First-principles data

the aqueous cleavage of the Si-O bond of Si(OH)-O at a corner of the cube Si8O12, whose other corners bear H (a cluster model of SiO2) by H3PO4 (microsolvated by 3 extra waters, 1 mol/L etchant, associative route) was studied in r2SCAN-D4/SMD//B3LYP-D4 (remark: this method missed its lab check; the change with temperature is unreliable), where its log10 k (Eyring, per bond, k in s⁻¹, 80 °C, 1 M etchant) equals 0.1 and its log10 k (Eyring, per bond, k in s⁻¹, 160 °C, 1 M etchant) equals 0.4.
Within PBE0-D3(BJ)/SMD//B3LYP-D4, the reaction in water in which HF, acting with HCl, cleaves the Si–O bond of a Si(OH)2F-OSi(OH)3 cluster used to model SiO2 (1 M pre-complexed etchant, +3 explicit H2O, associative route) (remark: this method missed its lab check; the change with temperature is unreliable) is found to have a log10 of the pseudo-first-order Eyring rate constant per bond in s⁻¹ at 80 °C and 1 mol/L preassociated etchant of 5.6.
the aqueous cleavage of the Ge-H bond of Ge(SiH3)F2-H (a cluster model of SiGe) by HF (3 further explicit waters, etchant at 1 mol/L, associative path) was studied in r2SCAN-D4/SMD//B3LYP-D4 (remark: this method missed its lab check; the change with temperature is unreliable; ωB97M-V's barriers for Ge and SiGe are far above those from measured etch rates), where its log10 k (Eyring, per bond, k in s⁻¹, 80 °C, 1 M etchant) equals -2.3.
the cleavage of the Al–O bond of [Al(OH)3-OSi(OH)3]⁻ (a cluster model for aluminum silicate) by OH⁻ in water (hydrolysis reaction, 3 additional explicit waters, etchant concentration 1 mol/L) was studied in LC-ωPBE-D3(BJ)/SMD//B3LYP-D4 (remark: this method missed its lab check; the change with temperature is unreliable; continuum solvation is poor at so high a charge; the metal has fewer neighbors than in many solids, so may react far more easily than its film; the metal may hold too few waters; ωB97M-V's barriers on metals are below measured ones; forms with a further bridge, which can be much lower, were left out), where its log10 k (Eyring, per bond, k in s⁻¹, 80 °C, 1 M etchant) equals 4.6.
the aqueous cleavage of the Si-N bond of SiF3-NHSiH3 (a cluster model of silicon nitride) by water (helped by acetic acid) (3 further explicit waters, etchant at 1 mol/L, associative path) was studied in PBE0-D3(BJ)/SMD//B3LYP-D4 (remark: this method missed its lab check; the change with temperature is unreliable; ωB97M-V's Si-N barriers are far below those from measured etch rates), where its log10 k (Eyring, per bond, k in s⁻¹, 80 °C, 1 M etchant) equals 7.4.
Within LC-ωPBE-D3(BJ)/SMD//B3LYP-D4, the Si(GeH3)(OH)2-GeH3 + Cl2 reaction in water (Si–Ge bond oxidation, cluster model of SiGe) (one-step oxidation, [etchant] = 1 M, 3 extra explicit H2O) (remark: this method missed its lab check; the change with temperature is unreliable; ωB97M-V's barriers for Ge and SiGe are far above those from measured etch rates) is found to have a log10 k (Eyring, per bond, k in s⁻¹, 80 °C, 1 M etchant) of -2.2.
aqueous-phase silicon–nitrogen bond scission by two HF in silicon nitride modeled as the Si(NH2)3-N(SiH3)2 cluster (1 M pre-complexed etchant, +3 explicit H2O, associative route) was studied in ωB97M-V/C-PCM//B3LYP-D4 (remark: this method missed its lab check; the change with temperature is unreliable; probably overstates the barrier, as another protonated group would leave first; another path, with a much lower barrier, may be taken instead; ωB97M-V's Si-N barriers are far below those from measured etch rates), where its log10 of the pseudo-first-order Eyring rate constant per bond in s⁻¹ at 80 °C and 1 mol/L preassociated etchant equals 0.9.
H2SO4-induced Ti–N bond rupture in the oxidized titanium nitride surface model Ti(OH)3-NHTi(OH)3 under aqueous conditions (route starting with metal binding of the new group, in 1 M pre-associated etchant with 3 extra explicit solvent waters) was studied in r2SCAN-D4/SMD//B3LYP-D4 (remark: this method missed its lab check; the change with temperature is unreliable; rough, as its top isn't a saddle; the metal has fewer neighbors than in many solids, so may react far more easily than its film; the metal may hold too few waters; ωB97M-V's barriers on metals are below measured ones; forms with a further bridge, which can be much lower, were left out), where its log10 of the pseudo-first-order Eyring rate constant per bond in s⁻¹ at 80 °C and 1 mol/L preassociated etchant equals 7.2 and its log10 of the pseudo-first-order Eyring rate constant per bond in s⁻¹ at 160 °C and 1 mol/L preassociated etchant equals 8.5.